Simulation summary

- MgCu2In2S5 (Cm): GGA-PBEsol volume 21 Å^3/atom
- TaPtNi2 (P4/mmm): SevenNet-l3i5 (machine-learned potential) volume 14 Å^3/atom
- Hf3NbO8 (Cmmm): DFT-LDA volume 10 Å^3/atom
- Sr₂Pt₆Si (C2/m), -1.5% [100] uniaxial strain: GGA-PBEsol volume 18 Å^3/atom
- LaMnC2 (P41): GGA-PBEsol volume 14 Å^3/atom
- NaRhF₆ (R3̄): r2SCAN meta-GGA (remark: doubtful) volume 14 Å^3/atom
- Ta₃Ru (P4/mmm), +0.75% isotropic strain within the (001) plane: r2SCAN meta-GGA volume 17 Å^3/atom
- SnNi4S4 (I-42m): GGA-PBEsol volume 16 Å^3/atom